Calculated properties

Within DFT (PBEsol), Cl6Cs2IrLi (No. 164) (remark: doubtful) is found to have a m_h* (harmonic average over directions) of 2.559 mₑ.
Within HSEsol+SOC, AsPdRh (No. 216) is found to have a calculated electronic band gap of 0.0 eV.
Co4Nb3Si4Ta (No. 215) was studied in M06-SX, where its calculated electronic band gap equals 1.8 eV.
Within DFT (PBEsol), HfSi6TiW (No. 3) is found to have a volume per atom of 14 Å³/atom.
Within DFT (LDA), Ag2CsKTe2 (No. 164) (remark: doubtful: it includes the strain energy of another functional's geometry) is found to have a formation enthalpy of -0.6 eV/atom.
BeGe2MgP4 (No. 82) (-2% biaxial strain in the (110) plane) was studied in DFT (PBEsol), where its volume per atom equals 19 Å³/atom.
AlCoIrTi (No. 216) was studied in DFT (PBEsol), where its B_0 equals 219 GPa.
Within evGW0@r²SCAN, chalcopyrite N2SnZn (No. 122) (at 5 GPa) is found to have a calculated direct band gap of 1.095 eV.